First-principles data

Compound; Symmetry; Method; Result
TiGeTe; No. 71; r2SCAN+rVV10; average volume per atom 20.1 Å³/atom
TiTaC2; No. 123; derived from r2SCAN and from the RPA on formation and cohesion (on r2SCAN's orbitals); RPA correction to the DFT formation energy 0.014 eV atom⁻¹